With r2SCAN+rVV10, we obtain for RbCu<sub>3</sub>O<sub>4</sub> [Cmmm, orthorhombic] a mass per unit volume of 4.51 g/cm3, a formation energy ΔE<sub>cp</sub> relative to the most competing phases of 69 meV atom⁻¹, an atomization energy per atom of 3.98 eV per atom and a density of states at the Fermi level of 0.02 per eV per atom.
Calculations on PbF<sub>4</sub> [I4<sub>1</sub>/amd, tetragonal] with r2SCAN+rVV10 yield a mass per unit volume of 7.31 g/cm3 and an atomization energy per atom of 3.44 eV per atom. When PbF4 (I4/mmm) is measured, the density is 6.7 g/cm³ (293 K) and the cohesive energy is 3.02 eV per atom (heats of formation).